Calculated properties

We ran r2SCAN+U on Ba2ScWO6 in C2/m and found that its sizes of spin moments (with spin-orbit coupling, W) is 0.38 μB.

We ran r2SCAN+rVV10 on rhombohedral KPuTeSe in R3m, #160 and found that its sizes of spin moments (with spin-orbit coupling, Pu) is 4.68 μB and its net spin moment (with spin-orbit coupling) is 4.86 μB per formula unit.

We ran r2SCAN meta-GGA on PbOsO3 in Fd-3m and found that its sizes of spin moments (with spin-orbit coupling, Os) is 0.74 μB.

We ran r2SCAN+rVV10 on triclinic CaSc2I6 in P-1, #2 and found that its sizes of spin moments (with spin-orbit coupling, Sc) is 0.61 μB.

We ran r2SCAN meta-GGA on orthorhombic LiCuPu2O8 in Cmmm, #65 and found that its sizes of spin moments (with spin-orbit coupling, Cu) is 0.61 μB and its sizes of spin moments (with spin-orbit coupling, Pu) is 1.34 μB.

We ran r2SCAN+rVV10 on Rb2TcI6 in Fm-3m and found that its sizes of spin moments (with spin-orbit coupling, Tc) is 2.34 μB.

When BaCuHg2F8 in P-1 is calculated with r2SCAN meta-GGA, the sizes of spin moments (with spin-orbit coupling, Cu) is 0.74 μB.

We ran r2SCAN meta-GGA on monoclinic YSc2Hf in C2/m, #12 and found that its sizes of spin moments (with spin-orbit coupling, Y) is 0.17 μB.

When cubic Ni3AuO in Pm-3m, #221 is calculated with r2SCAN meta-GGA, the sizes of spin moments (with spin-orbit coupling, Ni) is 0.72 μB.

When tetragonal GdNpRu2 in P4/mmm, #123 is calculated with r2SCAN meta-GGA, the sizes of spin moments (with spin-orbit coupling, Gd) is 7.17 μB, the sizes of spin moments (with spin-orbit coupling, Np) is 2.87 μB, the sizes of spin moments (with spin-orbit coupling, Ru) is 0.59 μB and the net spin moment (with spin-orbit coupling) is 9.61 μB per formula unit.

We ran r2SCAN meta-GGA on cubic V6GaSn in Pm-3, #200 and found that its sizes of spin moments (with spin-orbit coupling, V) is 1.34 μB.

We ran r2SCAN+U on cubic Sr2FeSbO6 in Fm-3m, #225 and found that its sizes of spin moments (with spin-orbit coupling, Fe) is 4.00 μB.

When orthorhombic TiTaCr in Imma, #74 is calculated with r2SCAN meta-GGA, the sizes of spin moments (with spin-orbit coupling, Cr) is 1.55 μB.

When monoclinic Tl2Ca2PuO6 in C2/m, #12 is calculated with r2SCAN meta-GGA, the sizes of spin moments (with spin-orbit coupling, Pu) is 1.86 μB and the net spin moment (with spin-orbit coupling) is 1.86 μB per formula unit.

We ran r2SCAN meta-GGA on W7Mo4Cr in P1 and found that its sizes of spin moments (with spin-orbit coupling, W) is 0.11 μB and its sizes of spin moments (with spin-orbit coupling, Cr) is 1.64 μB.

When KPa2S3 in P63/mmc is calculated with r2SCAN meta-GGA, the sizes of spin moments (with spin-orbit coupling, Pa) is 0.09 μB and the net spin moment (with spin-orbit coupling) is 0.21 μB per formula unit.